We ran PBEsol + harmonic transition-state theory on rescaled r2SCAN geometries and vibrations on interstitial fluorine diffusion in TiSi (Pnma, no. 62) (along the [010] axis of maximum diffusivity) (remark: not checked against measurements; most of the impurity would be trapped at vacancies, so a measured diffusivity would be lower) and found that its base-10 logarithm of the diffusivity D (m²/s) at 100 °C is -17.7, its base-10 logarithm of the diffusivity D (m²/s) at 400 °C is -12.7, its base-10 logarithm of the diffusivity D (m²/s) at 800 °C is -10.3, its Arrhenius activation energy Ea of diffusion at 400 °C is 0.84 eV and its log₁₀ of the diffusivity prefactor in m²/s at 400 °C is -6.3.

When interstitial bromine diffusion in CuAl2 (I4/mcm, no. 140) (along the slowest direction, in the (001) plane) is calculated with r2SCAN + harmonic transition-state theory (remark: not checked against measurements; the small cell strains the interstitial, raising its energy; the small cell strains the saddle, raising its energy; the whole cell distorts at a saddle, so it may depend much on the cell's size; one saddle of the network is mostly a move of host atoms, with an assumed prefactor; one hop wasn't confirmed by a DFT saddle, so a barrier may be higher; most of the impurity would be trapped at vacancies, so a measured diffusivity would be lower), the base-10 logarithm of the diffusivity D (m²/s) at 100 °C is -33.2, the base-10 logarithm of the diffusivity D (m²/s) at 400 °C is -20.9, the base-10 logarithm of the diffusivity D (m²/s) at 800 °C is -15.3, the Arrhenius activation energy Ea of diffusion at 400 °C is 2.03 eV and the log₁₀ of the diffusivity prefactor in m²/s at 400 °C is -5.7.

When interstitial carbon diffusion in TaN (P-6m2, no. 187) (at rest C takes a site of N and pushes that atom out, in the slowest direction, along [001]) is calculated with PBEsol + harmonic transition-state theory on rescaled r2SCAN geometries and vibrations (remark: not checked against measurements; a lower path may have been missed; most of the impurity would be trapped at vacancies, so a measured diffusivity would be lower), the base-10 logarithm of the diffusivity D (m²/s) at 100 °C is -48.2, the base-10 logarithm of the diffusivity D (m²/s) at 400 °C is -29.9, the base-10 logarithm of the diffusivity D (m²/s) at 800 °C is -21.4, the Arrhenius activation energy Ea of diffusion at 400 °C is 3.05 eV and the log₁₀ of the diffusivity prefactor in m²/s at 400 °C is -7.1.

We ran RPBE + harmonic transition-state theory on rescaled r2SCAN geometries and vibrations on interstitial oxygen diffusion in Ni2Si (Pnma, no. 62) (along the [010] axis of maximum diffusivity) (remark: not checked against measurements) and found that its base-10 logarithm of the diffusivity D (m²/s) at 100 °C is -17.8, its base-10 logarithm of the diffusivity D (m²/s) at 400 °C is -12.9, its base-10 logarithm of the diffusivity D (m²/s) at 800 °C is -10.7, its Arrhenius activation energy Ea of diffusion at 400 °C is 0.81 eV and its log₁₀ of the diffusivity prefactor in m²/s at 400 °C is -6.9.

We ran PBEsol + harmonic transition-state theory on rescaled r2SCAN geometries and vibrations on interstitial hydrogen diffusion in Ti2N (P42/mnm, no. 136) (tunneling neglected, along the fastest direction [001]) (remark: not checked against measurements; rough, as the barrier is comparable to kT) and found that its base-10 logarithm of the diffusivity D (m²/s) at 100 °C is -6.9, its base-10 logarithm of the diffusivity D (m²/s) at 400 °C is -6.6, its base-10 logarithm of the diffusivity D (m²/s) at 800 °C is -6.4, its Arrhenius activation energy Ea of diffusion at 400 °C is 0.05 eV and its log₁₀ of the diffusivity prefactor in m²/s at 400 °C is -6.2.

We ran PBEsol + harmonic transition-state theory on rescaled r2SCAN geometries and vibrations on interstitial boron diffusion in Ti (P63/mmc, no. 194) (along [001], the slowest diffusion direction) (remark: the same calculation in r2SCAN missed its lab check on diffusivities) and found that its base-10 logarithm of the diffusivity D (m²/s) at 100 °C is -22.1, its base-10 logarithm of the diffusivity D (m²/s) at 400 °C is -14.7, its base-10 logarithm of the diffusivity D (m²/s) at 800 °C is -11.3, its Arrhenius activation energy Ea of diffusion at 400 °C is 1.23 eV and its log₁₀ of the diffusivity prefactor in m²/s at 400 °C is -5.5.

We ran RPBE + harmonic transition-state theory on rescaled r2SCAN geometries and vibrations on interstitial oxygen diffusion in AuAl2 (Fm-3m, no. 225) (remark: not checked against measurements) and found that its base-10 logarithm of the diffusivity D (m²/s) at 100 °C is -9.7, its base-10 logarithm of the diffusivity D (m²/s) at 400 °C is -8.6, its base-10 logarithm of the diffusivity D (m²/s) at 800 °C is -8.1, its Arrhenius activation energy Ea of diffusion at 400 °C is 0.18 eV and its log₁₀ of the diffusivity prefactor in m²/s at 400 °C is -7.2.

We ran RPBE + harmonic transition-state theory on rescaled r2SCAN geometries and vibrations on interstitial hydrogen diffusion in IrAl (Pm-3m, no. 221) (without tunneling correction) (remark: not checked against measurements; the real crystal is probably full of vacancies, unlike this ideal one; most of the impurity would be trapped at vacancies, so a measured diffusivity would be lower) and found that its base-10 logarithm of the diffusivity D (m²/s) at 100 °C is -14.6, its base-10 logarithm of the diffusivity D (m²/s) at 400 °C is -10.8, its base-10 logarithm of the diffusivity D (m²/s) at 800 °C is -9.1, its Arrhenius activation energy Ea of diffusion at 400 °C is 0.62 eV and its log₁₀ of the diffusivity prefactor in m²/s at 400 °C is -6.2.

We ran r2SCAN+rVV10 + harmonic transition-state theory on rescaled r2SCAN geometries and vibrations on interstitial hydrogen diffusion in Rh (Fm-3m, no. 225) (without tunneling correction) (remark: the same calculation in r2SCAN missed its lab check on activation energies) and found that its base-10 logarithm of the diffusivity D (m²/s) at 100 °C is -12.9, its base-10 logarithm of the diffusivity D (m²/s) at 400 °C is -9.9, its base-10 logarithm of the diffusivity D (m²/s) at 800 °C is -8.6, its Arrhenius activation energy Ea of diffusion at 400 °C is 0.47 eV and its log₁₀ of the diffusivity prefactor in m²/s at 400 °C is -6.4.

We ran RPBE + harmonic transition-state theory on rescaled r2SCAN geometries and vibrations on interstitial hydrogen diffusion in Ni3Si (Pm-3m, no. 221) (without tunneling correction) (remark: not checked against measurements) and found that its base-10 logarithm of the diffusivity D (m²/s) at 100 °C is -22.0, its base-10 logarithm of the diffusivity D (m²/s) at 400 °C is -14.5, its base-10 logarithm of the diffusivity D (m²/s) at 800 °C is -11.0, its Arrhenius activation energy Ea of diffusion at 400 °C is 1.25 eV and its log₁₀ of the diffusivity prefactor in m²/s at 400 °C is -5.1.

When interstitial phosphorus diffusion in NiSi (Pnma, no. 62) (at rest P takes a site of Ni and pushes that atom out, in the slowest direction, along [001]) is calculated with PBEsol + harmonic transition-state theory on rescaled r2SCAN geometries and vibrations (remark: not checked against measurements; one saddle of the network is mostly a move of host atoms, with an assumed prefactor; most of the impurity would be trapped at vacancies, so a measured diffusivity would be lower; reaching this path from the most stable site may cost more), the base-10 logarithm of the diffusivity D (m²/s) at 100 °C is -30.1, the base-10 logarithm of the diffusivity D (m²/s) at 400 °C is -19.5, the base-10 logarithm of the diffusivity D (m²/s) at 800 °C is -14.6, the Arrhenius activation energy Ea of diffusion at 400 °C is 1.76 eV and the log₁₀ of the diffusivity prefactor in m²/s at 400 °C is -6.3.

When interstitial hydrogen diffusion in W2C (P-31m, no. 162) (along [001], the slowest diffusion direction, tunneling neglected) is calculated with RPBE + harmonic transition-state theory on rescaled r2SCAN geometries and vibrations (remark: not checked against measurements; most of the impurity would be trapped at vacancies, so a measured diffusivity would be lower; reaching this path from the most stable site may cost more), the base-10 logarithm of the diffusivity D (m²/s) at 100 °C is -19.8, the base-10 logarithm of the diffusivity D (m²/s) at 400 °C is -13.9, the base-10 logarithm of the diffusivity D (m²/s) at 800 °C is -11.2, the Arrhenius activation energy Ea of diffusion at 400 °C is 0.96 eV and the log₁₀ of the diffusivity prefactor in m²/s at 400 °C is -6.6.

When H migration by the interstitial mechanism in TiAl3 (I4/mmm) (no tunneling, in the fastest direction, within the (001) plane) is calculated with r2SCAN + harmonic transition-state theory (remark: not checked against measurements), the base-10 logarithm of the diffusivity D (m²/s) at 100 °C is -12.2, the base-10 logarithm of the diffusivity D (m²/s) at 400 °C is -9.4, the base-10 logarithm of the diffusivity D (m²/s) at 800 °C is -8.3, the Arrhenius activation energy Ea of diffusion at 400 °C is 0.44 eV and the log₁₀ of the diffusivity prefactor in m²/s at 400 °C is -6.1.

We ran r2SCAN+rVV10 + harmonic transition-state theory on rescaled r2SCAN geometries and vibrations on interstitial boron diffusion in TiSi2 (Fddd, no. 70) (minimum-D direction [001], a = shortest axis, c = longest axis) (remark: not checked against measurements) and found that its base-10 logarithm of the diffusivity D (m²/s) at 100 °C is -33.3, its base-10 logarithm of the diffusivity D (m²/s) at 400 °C is -21.1, its base-10 logarithm of the diffusivity D (m²/s) at 800 °C is -15.5, its Arrhenius activation energy Ea of diffusion at 400 °C is 2.03 eV and its log₁₀ of the diffusivity prefactor in m²/s at 400 °C is -5.9.

When interstitial boron diffusion in Ir (Fm-3m, no. 225) is calculated with r2SCAN+rVV10 + harmonic transition-state theory on rescaled r2SCAN geometries and vibrations (remark: the same calculation in r2SCAN missed its lab check on diffusivities), the base-10 logarithm of the diffusivity D (m²/s) at 100 °C is -38.5, the base-10 logarithm of the diffusivity D (m²/s) at 400 °C is -24.0, the base-10 logarithm of the diffusivity D (m²/s) at 800 °C is -17.3, the Arrhenius activation energy Ea of diffusion at 400 °C is 2.41 eV and the log₁₀ of the diffusivity prefactor in m²/s at 400 °C is -6.0.

When interstitial fluorine diffusion in Ni (Fm-3m, no. 225) (FM spin configuration) is calculated with RPBE + harmonic transition-state theory (remark: not checked against measurements; most of the impurity would be trapped at vacancies, so a measured diffusivity would be lower), the base-10 logarithm of the diffusivity D (m²/s) at 100 °C is -12.4, the base-10 logarithm of the diffusivity D (m²/s) at 400 °C is -9.7, the base-10 logarithm of the diffusivity D (m²/s) at 800 °C is -8.4, the Arrhenius activation energy Ea of diffusion at 400 °C is 0.45 eV and the log₁₀ of the diffusivity prefactor in m²/s at 400 °C is -6.3.

When interstitial phosphorus diffusion in RuAl (Pm-3m, no. 221) is calculated with r2SCAN+rVV10 + harmonic transition-state theory on rescaled r2SCAN geometries and vibrations (remark: not checked against measurements; most of the impurity would be trapped at vacancies, so a measured diffusivity would be lower), the base-10 logarithm of the diffusivity D (m²/s) at 100 °C is -10.9, the base-10 logarithm of the diffusivity D (m²/s) at 400 °C is -8.9, the base-10 logarithm of the diffusivity D (m²/s) at 800 °C is -8.0, the Arrhenius activation energy Ea of diffusion at 400 °C is 0.34 eV and the log₁₀ of the diffusivity prefactor in m²/s at 400 °C is -6.4.

We ran r2SCAN+rVV10 + harmonic transition-state theory on rescaled r2SCAN geometries and vibrations on interstitial carbon diffusion in TiAl (P4/mmm, no. 123) (fast-diffusion direction, parallel to the (001) plane) (remark: not checked against measurements; run without spin, though r2SCAN would give the crystal moments; reaching this path from the most stable site may cost more) and found that its base-10 logarithm of the diffusivity D (m²/s) at 100 °C is -40.2, its base-10 logarithm of the diffusivity D (m²/s) at 400 °C is -24.9, its base-10 logarithm of the diffusivity D (m²/s) at 800 °C is -17.7, its Arrhenius activation energy Ea of diffusion at 400 °C is 2.56 eV and its log₁₀ of the diffusivity prefactor in m²/s at 400 °C is -5.8.

We ran RPBE + harmonic transition-state theory on rescaled r2SCAN geometries and vibrations on interstitial hydrogen diffusion in IrSi (Pnma, no. 62) (along [100], the slowest diffusion direction, tunneling neglected) (remark: not checked against measurements) and found that its base-10 logarithm of the diffusivity D (m²/s) at 100 °C is -12.3, its base-10 logarithm of the diffusivity D (m²/s) at 400 °C is -9.7, its base-10 logarithm of the diffusivity D (m²/s) at 800 °C is -8.5, its Arrhenius activation energy Ea of diffusion at 400 °C is 0.42 eV and its log₁₀ of the diffusivity prefactor in m²/s at 400 °C is -6.5.

We ran r2SCAN + harmonic transition-state theory on interstitial hydrogen diffusion in Ni3Al (Pm-3m, no. 221) (without tunneling correction) (remark: not checked against measurements; run without spin, though r2SCAN would give the crystal moments) and found that its base-10 logarithm of the diffusivity D (m²/s) at 100 °C is -21.6, its base-10 logarithm of the diffusivity D (m²/s) at 400 °C is -14.3, its base-10 logarithm of the diffusivity D (m²/s) at 800 °C is -10.9, its Arrhenius activation energy Ea of diffusion at 400 °C is 1.21 eV and its log₁₀ of the diffusivity prefactor in m²/s at 400 °C is -5.2.

We ran RPBE + harmonic transition-state theory on rescaled r2SCAN geometries and vibrations on interstitial boron diffusion in CoAl (Pm-3m, no. 221) (remark: not checked against measurements; run without spin, though r2SCAN would give the crystal moments; most of the impurity would be trapped at vacancies, so a measured diffusivity would be lower) and found that its base-10 logarithm of the diffusivity D (m²/s) at 100 °C is -14.8, its base-10 logarithm of the diffusivity D (m²/s) at 400 °C is -11.0, its base-10 logarithm of the diffusivity D (m²/s) at 800 °C is -9.3, its Arrhenius activation energy Ea of diffusion at 400 °C is 0.62 eV and its log₁₀ of the diffusivity prefactor in m²/s at 400 °C is -6.3.

We ran r2SCAN+rVV10 + harmonic transition-state theory on rescaled r2SCAN geometries and vibrations on interstitial fluorine diffusion in Ta2N (P-31m, no. 162) (along [001], the slowest diffusion direction) (remark: not checked against measurements; most of the impurity would be trapped at vacancies, so a measured diffusivity would be lower; reaching this path from the most stable site may cost more) and found that its base-10 logarithm of the diffusivity D (m²/s) at 100 °C is -23.1, its base-10 logarithm of the diffusivity D (m²/s) at 400 °C is -15.6, its base-10 logarithm of the diffusivity D (m²/s) at 800 °C is -12.1, its Arrhenius activation energy Ea of diffusion at 400 °C is 1.25 eV and its log₁₀ of the diffusivity prefactor in m²/s at 400 °C is -6.2.

When H migration by the interstitial mechanism in IrO2 (P42/mnm) (no tunneling, in the slowest direction, within the (001) plane) is calculated with PBEsol + harmonic transition-state theory on rescaled r2SCAN geometries and vibrations (remark: not checked against measurements), the base-10 logarithm of the diffusivity D (m²/s) at 100 °C is -28.9, the base-10 logarithm of the diffusivity D (m²/s) at 400 °C is -18.7, the base-10 logarithm of the diffusivity D (m²/s) at 800 °C is -14.0, the Arrhenius activation energy Ea of diffusion at 400 °C is 1.70 eV and the log₁₀ of the diffusivity prefactor in m²/s at 400 °C is -6.0.